Calculated properties

| Formula | Space group | Method | Density [g/cc] | Cohesive energy [eV atom⁻¹] |
|---|---|---|---|---|
| Fe5Se6 | C222, no. 21 | r2SCAN meta-GGA | 4.75 | 3.92 |
| TcBaCl6 | I-4, no. 82 | r²SCAN+rVV10 | 3.38 | 3.90 |